FrCrF6 [C2/m] was studied in r2SCAN+U, where its Cr local moment equals 0.86 μB.

Within r2SCAN meta-GGA, Sc2ZrGa [No. 123] is found to have a CIELAB lightness L* of 78, a color coordinate a* of 4, a CIELAB b* (+ yellow, − blue) of 5 and a chroma (C*_ab) of 6.

Within r2SCAN meta-GGA, NpCu2Ge2 [I4/mmm] is found to have an atomic volume of 17 Å^3/atom.

Within r2SCAN shifted to the HSE06 gap, K3Cd2ZnF9 [No. 164] is found to have a refractive index extrapolated to infinite wavelength of 1.47, an optical dielectric constant of 2.16, an index of refraction at 589 nm of 1.48, a birefringence in the long-wavelength limit of 0.000, a birefringence at a wavelength of 589 nm of 0.000 and an Abbe's number of 79.

Within r2SCAN+rVV10, BNH2F2 [No. 36] is found to have a m_h* along c of 0.70 m₀, a hole eff. mass (b direction) of 10 m₀ and a hole mass along the a-axis of 13 m₀.

Hf2Pd9Sn [P4/mmm] was studied in r2SCAN meta-GGA, where its real relative permittivity (n² − k²) at 633 nm equals 12 and its imaginary permittivity ε″ at 633 nm equals 31.

NiVO3 [No. 2] was studied in r2SCAN+U, where its electron DOS effective mass equals 7.9 m₀, its effective density of states in the conduction band at 300 K equals 5.6e+20 cm^-3, its splitting between the lowest CB and the next like-spin CB equals 0.11 eV, its valence-band hole effective mass equals 9.5 m₀, its DOS effective mass m*_DOS (holes) equals 11 m₀ and its N_V (300 K) equals 9.7e+20 cm^-3.

La6GeP2Te3 [No. 12] was studied in r2SCAN+rVV10, where its La 5d PDOS per atom integrated over occupied states equals 2.0, its La 4f PDOS per atom integrated over occupied states equals 0.2, its band center ε_4f − E_F of occupied La states equals -2.12 eV, its Ge 4s PDOS per atom integrated over occupied states equals 1.3, its band center ε_4s − E_F of occupied Ge states equals -7.61 eV and its Ge 4p PDOS per atom integrated over occupied states equals 3.0.